LAK on r2SCAN geometries predicts that a Ga atom (bonded to 5 O; 2.51 Å from the defect) at interstitial H (charge +1; as a hydroxyl; nearest metals Ga at 2.5 Å, In at 2.8 Å, In at 2.9 Å, In at 3.0 Å and In at 3.0 Å) in low-density a-InGaZnO4 (ρ = 4.75 g/cm³) (remark: such values missed their lab check; a learned potential made the glass; includes a lasting rearrangement of the glass) has a NQCC C_Q for Ga-71 of -11.1 MHz.